{"compound": "amorphous InGaZnO4", "system": "O atom (bonded to 2 In and 2 Zn at 1.89 to 2.21 Å), defect-free, quenched sample 3", "method": "HSE06 on r²SCAN geometries", "remark": "such values missed their lab check; a learned potential made the glass", "¹⁷O NMR quadrupolar coupling parameter C_Q [MHz]": 2.72}